{"compound": "a-InGaZnO4 (cooling rate 3 K/ps)", "system": "O atom (bonded to 1 In, 1 Ga and 1 Zn; 3.56 Å from the defect) at interstitial H (charge -1; as a hydroxyl; nearest metals Ga at 2.6 Å, Ga at 2.6 Å, Zn at 3.1 Å, Zn at 3.1 Å and Zn at 3.2 Å)", "method": "r²SCAN", "remark": "such values missed their lab check; a learned potential made the glass; metals trap two of the electrons, and in HSE06 such forms are almost never as stable as charge +1; includes a lasting rearrangement of the glass", "NQCC C_Q for ¹⁷O [MHz]": -1.68, "electric field gradient asymmetry parameter": 0.69}
{"compound": "amorphous In-Ga-Zn oxide (In:Ga:Zn = 1:1:4)", "system": "O atom (bonded to 2 In and 1 Zn; 3.78 Å from the defect) at interstitial H (charge +1; as a hydroxyl; nearest metals Zn at 2.3 Å, Zn at 2.4 Å, Zn at 2.5 Å, Zn at 2.6 Å and In at 2.7 Å)", "method": "r²SCAN", "remark": "such values missed their lab check; a learned potential made the glass", "NQCC C_Q for ¹⁷O [MHz]": 5.34, "electric field gradient asymmetry parameter": 0.34}